DFT results

Formula & Symmetry & Case & Functional & Remark & E_vac − E_VBM [eV] \\
\hline
wurtsalt ZnZrN2 (11-20) surface & - & 6.5 Å film & HSE06 & - & 4.9 \\
Li2SiO3 (110) surface & Cmc21, orthorhombic & 9.3 Å film & PBEsol & - & 5.8 \\
ScSbSe2Te & - & neutral Te vacancy (V(Te)) (next to 3 Sb) in a sheet, 30-atom cell & HSEsol & doubtful & 5.2 \\
Cs2SrSn2S4 (110) surface & C2/m, monoclinic & 7.9 Å film & rSCAN & - & 4.0 \\